Simulation summary

formula & space group & case & method & remark & PBEsol equilibrium volume [Å³ per atom] & E$_{f}$ (PBEsol) [eV per atom] \\
\hline
Nd$_{6}$Cu$_{16}$Al$_{7}$ & Fm$\bar{3}$m & compare: mixture & DFT-PBEsol & 4f levels left out & 16.42 & -0.308 \\